DFT results

We ran DFT-PBE on a neutral Pt_Fe center (next to 3 Fe, 6 Ni and 3 Pt) in FePtNi intermetallic (Cm) (36-atom cell) and found that its average outward breathing displacement of the defect's nearest neighbours is 0.036 Å and its maximum atomic displacement in the host lattice is 0.079 Å.

When a neutral V_Cd center in ordered Cd0.5Zn0.5S (R3m) (28-atom cell) is calculated with DFT-PBE, the average outward breathing displacement of the defect's nearest neighbours is -0.157 Å and the maximum atomic displacement in the host lattice is 0.237 Å.

When a neutral W vacancy (site 2 of 2) in W3MoSi8 (Cmmm) (36-atom cell) is calculated with DFT (r2SCAN), the average outward breathing displacement of the defect's nearest neighbours is -0.041 Å and the maximum atomic displacement in the host lattice is 0.075 Å.

When a neutral V_Be center in KBe2BO3F2 (R32) (36-atom cell) is calculated with DFT-PBEsol, the average outward breathing displacement of the defect's nearest neighbours is -0.035 Å and the maximum atomic displacement in the host lattice is 1.076 Å.